Task: estimate the rev-vdW-DF2 result for Mg_4 on bare Si(100)-p(2×2) featuring buckled surface dimers, no passivation (lowest form found, unreacted with the surface) (remark: the same calculation in r2SCAN+rVV10 missed its lab check; may include a change of the surface itself).
Answer: energy gain per atom on clustering of isolated adatoms (positive if clustering is favorable) 0.04 eV and energy required to detach a single atom from the cluster onto the bare surface as an isolated adatom 0.43 eV